According to r2SCAN meta-GGA, a (11-28) slab of PtYAs [P63/mmc, No. 194] has an E_vac − EF of 3.94 eV.

At the r2SCAN meta-GGA level, a (130) slab of Hf4N5 [I4/m, No. 87] shows an E_vac − EF of 2.62 eV.

According to r2SCAN meta-GGA, the (112) surface of HfCoGa5 [P4/mmm] (no spin) has an E_vac − EF of 4.58 eV.

According to r2SCAN meta-GGA, a (310) slab of BiSn2Pt3Hf2Lu [Cmc21, No. 36] has an E_vac − EF of 3.62 eV.

At the r2SCAN meta-GGA level, a (001) slab of RhMgP [Pnma, No. 62] shows an E_vac − EF of 3.47 eV.

According to r2SCAN meta-GGA, a (11-20) slab of Ga2Ru5Hf2 [P3m1, No. 156] has an E_vac − EF of 4.43 eV.

According to r²SCAN+D4, a (110) slab of Hf2N3H2 [C2/m, No. 12] has an E_vac − EF of 2.02 eV.

According to r²SCAN+rVV10, a (010) slab of Ir2Gd3Te [Pmn21, No. 31] has an E_vac − EF of 4.47 eV.